DFT results

Fe-Rh-Pt compound Fe5RhPt2 (P3m1, no. 156) / MACE-MPA-0 (machine-learned potential) / E_f 0.03 eV per atom
Ta2ZrS2Se4 (P3m1, no. 156) / MS0 (remark: doubtful: it includes the strain energy of another functional's geometry) / E_f -0.99 eV per atom